According to r²SCAN linear response, Monte Carlo, cobalt(II) oxide [Fm-3m, #225] has an AFM transition temperature T_N from linear-response Jij of 338 K. When CoO (rock-salt, Fm-3m) is measured, the Néel temperature is 293 K.